We ran binary-encounter-Bethe (BEB) theory on G0W0 levels//ωB97X-D3(BJ) on gaseous In(dmae) (name: (2-dimethylaminoethoxo)indium) (remark: not checked against measurements) and found that its total electron-impact ionization cross section at 50 eV is 19.2 Å², its total electron-impact ionization cross section at 70 eV is 20.4 Å², its total electron-impact ionization cross section at 100 eV is 20.1 Å², its total electron-impact ionization cross section at 200 eV is 16.3 Å², its total electron-impact ionization cross section at 500 eV is 9.81 Å² and its total electron-impact ionization cross section at 1000 eV is 6.02 Å².
When gaseous Co(acac)(CO) (name: (acetylacetonato)(carbonyl)cobalt) is calculated with binary-encounter-Bethe (BEB) theory on Hartree-Fock orbitals with an ωB97M-V threshold (remark: not checked against measurements), the total electron-impact ionization cross section at 50 eV is 16.4 Å², the total electron-impact ionization cross section at 70 eV is 18.4 Å², the total electron-impact ionization cross section at 100 eV is 18.9 Å², the total electron-impact ionization cross section at 200 eV is 16.3 Å², the total electron-impact ionization cross section at 500 eV is 10.4 Å² and the total electron-impact ionization cross section at 1000 eV is 6.52 Å².
When gaseous Co(OH) (name: hydroxocobalt) is calculated with binary-encounter-Bethe (BEB) theory on G0W0 levels//ωB97X-D3(BJ) (remark: not checked against measurements; spin-contaminated), the total electron-impact ionization cross section at 50 eV is 5.86 Å², the total electron-impact ionization cross section at 70 eV is 6.43 Å², the total electron-impact ionization cross section at 100 eV is 6.65 Å², the total electron-impact ionization cross section at 200 eV is 6.02 Å², the total electron-impact ionization cross section at 500 eV is 4.06 Å² and the total electron-impact ionization cross section at 1000 eV is 2.62 Å².
We ran binary-encounter-Bethe (BEB) theory on G0W0 levels//ωB97X-D3(BJ) on gaseous HfI (name: hafnium monoiodide) (remark: not checked against measurements) and found that its total electron-impact ionization cross section at 50 eV is 12.6 Å², its total electron-impact ionization cross section at 70 eV is 12.0 Å², its total electron-impact ionization cross section at 100 eV is 10.8 Å², its total electron-impact ionization cross section at 200 eV is 7.76 Å², its total electron-impact ionization cross section at 500 eV is 4.25 Å² and its total electron-impact ionization cross section at 1000 eV is 2.50 Å².